Computed values

crystal & symmetry & method & result \\
\hline
Cs$_{3}$AgGe$_{4}$ & No. 59 & r2SCAN meta-GGA & calculated band gap volume deformation potential 0.66 eV; dE_g/dP -40.4 meV per GPa; calculated direct-gap volume deformation potential a$_{V}$ 0.55 eV \\
zincblende boron arsenide & - & r2SCAN meta-GGA & calculated band gap volume deformation potential 1.00 eV; dE_g/dP -7.1 meV per GPa; calculated direct-gap volume deformation potential a$_{V}$ -1.13 eV \\
scheelite-type silver pertechnetate & No. 88 & r2SCAN+rVV10 & calculated band gap volume deformation potential 4.45 eV; dE_g/dP -76.1 meV per GPa; calculated direct-gap volume deformation potential a$_{V}$ 3.78 eV \\
potassium tribromide (KBr$_{3}$) & No. 58 & r2SCAN+rVV10 & calculated band gap volume deformation potential 0.36 eV; dE_g/dP -31.7 meV per GPa; calculated direct-gap volume deformation potential a$_{V}$ 0.47 eV \\
β-strontium bromide & No. 225 & r2SCAN+rVV10 & calculated band gap volume deformation potential -3.00 eV; dE_g/dP 91.3 meV per GPa; calculated direct-gap volume deformation potential a$_{V}$ 1.13 eV \\
Li4P2S6 & P-31m & r2SCAN meta-GGA & calculated band gap volume deformation potential -0.45 eV; dE_g/dP 11.6 meV per GPa; calculated direct-gap volume deformation potential a$_{V}$ -0.51 eV \\
stannite-type CuMn$_{2}$InSe$_{4}$ & No. 121 & r2SCAN meta-GGA & calculated band gap volume deformation potential -3.05 eV; dE_g/dP 54.1 meV per GPa; calculated direct-gap volume deformation potential a$_{V}$ -3.08 eV; relative increase in magnetic moments upon 1% volume expansion 0.22 % \\
lead fluoride (PbF$_{2}$) & No. 225 & r2SCAN meta-GGA & calculated band gap volume deformation potential 0.37 eV; dE_g/dP -4.8 meV per GPa; calculated direct-gap volume deformation potential a$_{V}$ 0.25 eV \\